According to HSE06, CaFeNiAs2 [I-4m2] (remark: not the ground state; doubtful: it includes the strain energy of another functional's geometry) has a formation energy per atom of -0.61 eV per atom.